Computed values

With ωB97M(2)//PBE0-D3(BJ), we obtain for the gas-phase reaction MoCpH(CO)3 + NH3 → MoCp(NH2)(CO)3 + H2 (remark: not checked against measurements) a reaction enthalpy at 298 K of 87.4 kJ/mol.
Calculations on the gas-phase reaction AlH2Br → AlH2 + Br with PBE0-D3(BJ) (remark: not checked against measurements) yield a reaction enthalpy at 298 K of 422.2 kJ/mol and a ΔS_reaction (T = 298 K, P = 1 bar) of 124 J/(mol K).
Calculations on the formation of RhHCl2(PF3)2 from RhCl(PF3)2 and HCl by gas-phase oxidative addition with PBE0-D3(BJ)//ωB97X-D3(BJ) (remark: the same calculation in ωB97M-V missed its lab check on transition metals' reaction enthalpies) yield an enthalpy of reaction at 298 K of -60.6 kJ/mol.
Calculations on the gas-phase reaction LuEt3 → LuHEt2 + C2H4 with CCSD(T)//PBE0-D3(BJ) (remark: not checked against measurements) yield a reaction enthalpy at 298 K of 113.2 kJ/mol.
With PW6B95-D3(BJ)//ωB97X-D3(BJ), we obtain for the gas-phase reaction CH3CH2SH + cyclo[CH2SiH2CH2SiH2] → CH3CH2SSiH2CH2SiH2CH3 (second reactant: a molecular model of a carbosilane ring of two Si; surface modeled: a low-k organosilicate) (remark: not checked against measurements) an enthalpy of reaction at 298 K of -135.1 kJ/mol.
With RPBE//PBE0-D3(BJ), we obtain for the gas-phase reaction HMe-amd → CH3NCCH2 + CH3NH2 (HMe-amd: N,N'-dimethylacetamidine) (remark: not checked against measurements) a reaction enthalpy at 298 K of 105.5 kJ/mol.
With PBE0-D3(BJ), we obtain for the gas-phase reaction SiI3OCH(CH3)2 → SiI2OCH(CH3)2 + I (remark: not checked against measurements) a reaction enthalpy at 298 K of 283.7 kJ/mol and a ΔS_reaction (T = 298 K, P = 1 bar) of 150 J/(mol K).
Calculations on the gas-phase reaction SiI3N(C(CH3)(NCH3))(CH3) → SiI2N(C(CH3)(NCH3))(CH3) + I with r2SCAN+rVV10//PBE0-D3(BJ) yield a reaction enthalpy at 298 K of 256.4 kJ/mol.
With CCSD(T)//PBE0-D3(BJ), we obtain for the gas-phase reaction GaCl2(NHiPr) → GaHCl2 + HN=CMe2 (remark: not checked against measurements) a reaction enthalpy at 298 K of 120.3 kJ/mol.
With ωB97M-V//PBE0-D3(BJ), we obtain for the gas-phase reaction Al(C2H5)2Br → Al(C2H5)2 + Br (remark: not checked against measurements) a reaction enthalpy at 298 K of 445.5 kJ/mol.
With r2SCAN-D4//PBE0-D3(BJ), we obtain for the gas-phase reaction cyclo[C(CH3)CH2CH2CH2CH2CH] → cyclo[C(CH3)CH2CH2CH2CHCH] + H (remark: not checked against measurements) a reaction enthalpy at 298 K of 319.2 kJ/mol.
With r2SCAN-D4//ωB97X-D3(BJ), we obtain for the gas-phase protolysis Al(CH3CH(CH3)O)(CH3)2 + N2H4 → Al(NH2NH)(CH3)2 + CH3CH(CH3)OH an enthalpy of reaction at 298 K of 41.5 kJ/mol.
With ωB97M-V//PBE0-D3(BJ), we obtain for the gas-phase reaction La(OtBu)3 + H2O → La(OH)(OtBu)2 + tBuOH (remark: not checked against measurements) a reaction enthalpy at 298 K of 7.9 kJ/mol, a reaction free energy at 298 K and 1 bar of -5 kJ/mol, a reaction free energy at 500 K and 1 bar of -16 kJ/mol and a reaction free energy at 700 K and 1 bar of -29 kJ/mol.
With ωB97M(2)//PBE0-D3(BJ), we obtain for the gas-phase reaction GeCl4 + H2O → GeCl3(OH) + HCl (remark: not checked against measurements) a reaction enthalpy at 298 K of 22.7 kJ/mol.
Calculations on the gas-phase reaction BiH2(OEt) → BiH3 + MeCHO with ωB97M(2)//PBE0-D3(BJ) (remark: not checked against measurements) yield a reaction enthalpy at 298 K of 59.5 kJ/mol.
Calculations on the gas-phase reaction ZrCp2Cl2 → ZrCpCl2 + Cp with r2SCAN+rVV10//PBE0-D3(BJ) (remark: not checked against measurements) yield a reaction enthalpy at 298 K of 356.5 kJ/mol.
With PBE0-D3(BJ)//ωB97X-D3(BJ), we obtain for the metathesis reaction BCl3 + SiH(CH3)3 → BHCl2 + SiCl(CH3)3 in the gas phase (remark: not checked against measurements) an enthalpy of reaction at 298 K of -39.2 kJ/mol.
Calculations on the metathesis reaction PtCl2(CO)2 + BH3 → PtHCl(CO)2 + BH2Cl in the gas phase with PW6B95-D3(BJ)//ωB97X-D3(BJ) (remark: not checked against measurements) yield an enthalpy of reaction at 298 K of -76.8 kJ/mol.
With r2SCAN-D4//ωB97X-D3(BJ), we obtain for NiCl2 + SiH2 → Ni(SiH2Cl)Cl (insertion, gas phase) (remark: the same calculation in ωB97M-V missed its lab check on transition metals' reaction enthalpies; a species has a lower, rearranged form; the bond is only partly broken in the product) an enthalpy of reaction at 298 K of -256.3 kJ/mol.
Calculations on the gas-phase reaction WO2I2 + SiH4 → WO2HI + SiH3I with ωB97M-V//PBE0-D3(BJ) (remark: not checked against measurements) yield a reaction enthalpy at 298 K of 48.1 kJ/mol, a reaction free energy at 298 K and 1 bar of 40 kJ/mol, a reaction free energy at 500 K and 1 bar of 34 kJ/mol and a reaction free energy at 700 K and 1 bar of 27 kJ/mol.
With PBE0-D3(BJ)//ωB97X-D3(BJ), we obtain for HfCl4 + Si2H6 → Hf(SiH3)Cl3 + SiH3Cl (silylation, gas phase) (remark: not checked against measurements) an enthalpy of reaction at 298 K of 112.8 kJ/mol.
With r2SCAN+rVV10//PBE0-D3(BJ), we obtain for the gas-phase reaction HCl → Cl + H (remark: not checked against measurements) a reaction enthalpy at 298 K of 426.5 kJ/mol.
With CCSD(T)//PBE0-D3(BJ), we obtain for the gas-phase reaction Si(CH3)3(OC(CH3)(CHC(CH3)(O))) → Hacac + Si(CH2)(CH3)2 (Hacac: acetylacetone (enol)) (remark: not checked against measurements) a reaction enthalpy at 298 K of 270.2 kJ/mol.
Calculations on the gas-phase reaction WCl5 + cyclo[OSiH2OSiH2] → W(OSiH2OSiH2Cl)Cl4 (second reactant: a molecular model of a siloxane ring of two Si; surface modeled: silica) with PW6B95-D3(BJ)//ωB97X-D3(BJ) (remark: not checked against measurements; strong spin-orbit coupling is left out) yield an enthalpy of reaction at 298 K of -156.6 kJ/mol.